compound; symmetry; theory; remark; ratio of bulk to shear moduli (K/G); compressional wave velocity [km s⁻¹]; transverse elastic wave velocity vt [km s⁻¹]; average elastic wave velocity vm [km s⁻¹]; Debye characteristic temperature [K]; minimal lattice thermal conductivity (k_min) [W/mK]
lanthanum tungsten nitride La2WN4; Fddd, No. 70; DFT (r2SCAN); -; 3.24; 4.83; 2.26; 2.54; 294; 0.78
silver tin telluride AgSn4Te5; I4/mmm, No. 139; r2SCAN+rVV10; metallic, and in good metals electrons carry most of the heat; 2.23; 3.41; 1.81; 2.02; 194; 0.41
monoclinic PbSeO4; -; DFT (r2SCAN); -; 2.41; 3.72; 1.92; 2.15; 259; 0.69
calcium copper antimonide Ca2CuSb2; Cmc21, No. 36; r2SCAN+rVV10; metallic, and in good metals electrons carry most of the heat; 2.14; 3.66; 1.96; 2.19; 219; 0.47